PBEsol gives the (11-20) surface of NaBiS2 (space group R-3m) (4.0 Å film) an ionization potential of 4.88 eV.